Hf2ZrSe6, freestanding sheet, biaxially strained in plane by +1.5%
functional: PBEsol
CBM depth below vacuum: 5.06 eV

ordered Ta0.5Nb0.5SeSI2, freestanding sheet, uniaxially strained in-plane by +0.75%, normal to a shortest lattice vector
functional: PBEsol
CBM depth below vacuum: 3.73 eV

ScInSb2Se6, sheet
functional: MS2
remark: doubtful
CBM depth below vacuum: 4.52 eV

W2SeTe3, sheet, +3% uniaxial strain in its plane, at right angles to a shortest lattice vector
functional: LDA
remark: doubtful
CBM depth below vacuum: 3.80 eV

ZrSn2S6, sheet
functional: HSE03
CBM depth below vacuum: 5.59 eV

Bi2S3, freestanding sheet
functional: r2SCAN+D3(BJ)
CBM depth below vacuum: 4.26 eV

GeInSbTe4, freestanding sheet
functional: PBE
remark: doubtful
CBM depth below vacuum: 4.76 eV

BiSbSe3, freestanding sheet, biaxially strained in plane by +2%
functional: HSE06
remark: doubtful
CBM depth below vacuum: 5.09 eV

GaTe, freestanding sheet, biaxially strained in plane by -2%
functional: r2SCAN
CBM depth below vacuum: 3.63 eV

WS2, freestanding sheet, uniaxially strained in-plane by +0.8%, normal to a shortest lattice vector
functional: HSE06@PBE
CBM depth below vacuum: 3.62 eV

ZrSSe, freestanding sheet
functional: r2SCAN
CBM depth below vacuum: 5.15 eV

ScTeCl, freestanding sheet
functional: PBEsol
remark: doubtful
CBM depth below vacuum: 3.81 eV

ordered PbS0.5Se0.5, freestanding sheet
functional: r2SCAN
remark: doubtful
CBM depth below vacuum: 2.67 eV

Sb2Se3, sheet
functional: PBEsol
CBM depth below vacuum: 4.45 eV

BiInSe2Te, freestanding sheet, biaxially strained in plane by +1%
functional: PBE0@PBE
remark: doubtful
CBM depth below vacuum: 4.34 eV

In4AlGaTe6, sheet
functional: HSE06@PBE
remark: doubtful
CBM depth below vacuum: 3.51 eV

ordered In0.5Ga0.5S, freestanding sheet
functional: PBE
remark: doubtful
CBM depth below vacuum: 4.76 eV

PtSSe, freestanding sheet, biaxially strained in plane by +1%
functional: PBEsol
remark: doubtful
CBM depth below vacuum: 4.89 eV

AlI3, sheet, +3% biaxial strain in its plane
functional: r2SCAN+D3(BJ)
CBM depth below vacuum: 3.71 eV

ordered Mo0.5W0.5S2, freestanding sheet
functional: r2SCAN
CBM depth below vacuum: 4.20 eV

Ge2SbAlS5, freestanding sheet, biaxially strained in plane by +0.8%
functional: PBE
remark: doubtful
CBM depth below vacuum: 4.12 eV

BiOI, sheet, +3% uniaxial strain along a shortest lattice vector
functional: PBE0@PBE
CBM depth below vacuum: 4.18 eV

MoTe2, sheet, +0.8% uniaxial strain in its plane, at right angles to a shortest lattice vector
functional: PBEsol
CBM depth below vacuum: 3.77 eV

SnSe2, freestanding sheet
functional: PBEsol
CBM depth below vacuum: 5.24 eV